First-principles data

At the MACE-MPA-0 (machine-learned potential) level, tetragonal strontium titanium lead oxide Sr₂TiPbO₆ (P4/mmm) shows a GH of 72.24 GPa, a Hill-averaged Young's modulus of 184.2 GPa, an elastic modulus C11 of 235.1 GPa, an elastic modulus C12 of 97.93 GPa, an elastic modulus C13 of 78.78 GPa and an elastic modulus C33 of 244.6 GPa.
According to PET-OMat-S (machine-learned potential), Cs4HfSnCl12 (R-3m) (+3% biaxial strain in the (10-10) plane) has a mean atomic volume of 36 A^3/atom.
According to LDA, Cd2ZnCl6 (C2/m) (+1.6% biaxial strain in the (010) plane) has a mean atomic volume of 22 A^3/atom.
According to PBEsol, orthorhombic lead hafnium tin oxide Pb₃HfSn₂O₉ (Cmmm) (at 6 GPa) (remark: doubtful) has an electron effective mass m* of 0.29 m_0.
According to PBE+D3(BJ), tetragonal calcium selenide CaSe₂ (I4/mmm) (+1% uniaxial strain along [001]) (remark: without LO-TO splitting) has a maximum zone-center phonon frequency (no LO-TO splitting) of 249 cm^-1.
According to GW (G0W0 from PBE), orthorhombic Tl₂Ga₂SeTe₃ (Fmm2) has a calculated direct band gap of 0.796 eV.
At the PBE level, trigonal intermetallic Ni₃AuSn₂ (P3̄m1) shows a formation energy per atom of -0.1 eV atom⁻¹.
At the PBEsol level, orthorhombic rubidium selenide Rb₂Se₃ (Cmc2₁) (-2.25% uniaxial strain along [010], other dimensions held) shows an electron effective mass m* of 0.49 m_0.
At the PBEsol level, cubic intermetallic AuIn (Pm3̄m) (remark: doubtful) shows an average Fermi velocity of 10.01 10⁵ m/s.
At the PBEsol level, rhombohedral lanthanum lutetium aluminum oxide LaLuAl₂O₆ (R32) shows a harmonic mean of the directional hole effective masses of 0.927 m_0.
At the LDA level, trigonal CaMn₂SbBi (P3m1) (+0.8% uniaxial strain along [11-20]) shows an a of 4.240 Å, a c of 7.496 Å, a ρ of 6.805 g cm⁻³, a mean nearest-neighbor separation of 2.663 Å, a min. Ca–1NN distance of 3.086 Å and a distance from Ca to its farthest first-shell neighbor of 3.156 Å.
At the PBE+D3(BJ) level, orthorhombic Zn₅Se₃Te₂ (Imm2) (+1% uniaxial strain along [001]) shows a calculated direct band gap of 0.773 eV.
At the PBEsol level, trigonal europium tin nitride EuSnN₂ (P3m1) (+1.6% biaxial strain in the (0001) plane, other dimensions held) shows a magnetic moment per atom of 1.6 μ_B/atom.
At the PET-OMat-S (machine-learned potential) level, orthorhombic intermetallic CoCu₃ (Cmme) shows a formation energy per atom of 0.1 eV atom⁻¹.
According to HSE06@PBE, tetragonal potassium tantalum niobium oxide K₂TaNbO₆ (P4/mmm) (-1% biaxial strain in the (001) plane) has a calculated direct band gap of 3.890 eV.
At the PBE level, rhombohedral strontium lead fluoride SrPbF₄ (R3̄m) shows a mean atomic volume of 17 A^3/atom.
According to SevenNet-l3i5 (machine-learned potential), trigonal intermetallic NiZnSn₂ (P3̄m1) (-3% biaxial strain in the (0001) plane) has an E_strained − E_unstrained of 12.34 meV/atom and an average in-plane stress (tensile positive) of -3.362 GPa.
According to HSE06@PBE, an isolated sheet of SnPS₃ has a calculated direct band gap of 2.486 eV.
According to HSE06@PBE, a sheet of SnS has a calculated Eg of 2.2 eV.
At the PET-OMat-S (machine-learned potential) level, trigonal gallium aluminum indium nitride Ga₃Al₂InN₆ (P31m) shows a GH of 103.5 GPa, a Hill-averaged Young's modulus of 257.0 GPa, an elastic modulus C11 of 316.9 GPa, an elastic modulus C12 of 107.1 GPa, an elastic modulus C13 of 78.05 GPa and an elastic modulus C33 of 333.7 GPa.
According to PBE, tetragonal intermetallic W₇Mo (P4̄m2) (-1.6% uniaxial strain along [001]) has a mean atomic volume of 16 A^3/atom.
At the WC level, orthorhombic Mg₃ZnS₃Se (Pmm2) shows a calculated Eg of 2.6 eV.
According to rigid-ion Morse (force field), orthorhombic barium calcium zirconium oxide Ba₄CaZr₅O₁₅ (Cmmm) (-2% uniaxial strain along [001]) has a mean atomic volume of 14 A^3/atom.
At the PBEsol level, tetragonal strontium aluminum tantalum oxide Sr₂AlTaO₆ (P4/mmm) (+2% biaxial strain in the (001) plane) shows an out-of-plane strain normal to (001) of -1.247 %.